DFT results

Within r²SCAN, Hf₄C₂O (space group C2/m, no. 12) is found to have a net moment of 0.00 μB/atom. La4Si4O13 (space group P21) was studied in r²SCAN, where its net moment equals 0.00 μB/atom. Within HSE06, NiMnO3 (space group C2/m) is found to have a net moment of 0.60 μB/atom. Experimentally, NiMnO3 (ilmenite, R-3) has a saturation moment per atom of 0.14 μB (approximate, per formula unit). Within HSE06, lead palladium sulfide (Pb₁₅PdS₃₂) (space group I4, no. 79) is found to have a net moment of 0.00 μB/atom.